Formula; System; Functional; Remark; Arrhenius activation energy for molecular desorption (400 °C) [eV]; 250 °C rate constant for desorption as the intact molecule, as log10(k/s⁻¹); 400 °C rate constant for desorption as the intact molecule, as log10(k/s⁻¹); 550 °C rate constant for desorption as the intact molecule, as log10(k/s⁻¹)
non-crystalline SiO2 with 4.1 surface OH groups per square nanometer; "MoCl5 adsorbed on a full inhibitor layer of (tert-butyl)(dimethylamino)dimethylsilane (bound by SiMe2(tBu)(NMe2) + H* → SiC6H15* + C2H7N; 2.1 per nm²), 1.45 nm² cell"; transition-state theory on HSE06-D3(BJ)//r2SCAN+rVV10; "not checked against measurements; one patch of a glass that a learned potential made; the slab has a lower form; with estimated vibrations"; 0.71; 9.6; 11.2; 12.2